Computed values

Calculations on a Fe substitutional on Ni (Fe_Ni) (next to 5 Co, 4 Ni and 3 Pd) in Co4 Ni3 Pd3 (space group Cm) (1 out of 9) with DFT (PBEsol) yield a DOS near E_F (about ±0.4 eV) of 1.094 states/eV per atom, a spin polarization P close to the Fermi level of -68.40 %, a net μ_spin per cell of 32.66 Bohr magnetons and a largest local magnetic moment (spin contribution) of 2.854 Bohr magnetons.